Simulation summary

crystal & system & functional & remark & quadrupole coupling eQVzz/h of ⁷³Ge [MHz] & net spin on the atom (in its Voronoi cell) [electrons] \\
\hline
alpha-quartz GeO$_{2}$ & Al at the Ge position, charge 0, spin 1/2, about C1 symmetry, nucleus: Ge with 4 O at 1.72 to 1.82 Å, 1.82 Å from the atom with the most spin & r2SCAN on HSE06 geometries & HSE06, which gave the structure, may spread the hole too far & -31.1 & -0.009 \\